DFT results

revPBE+D3(BJ) predicts that Al3As6Ga2In (Cm, #8) has a calculated band gap of 0.75 eV.
HSE06@PBE predicts that ordered SnSe0.5Te0.5 (C2/m, #12) has a calculated band gap of 0.52 eV.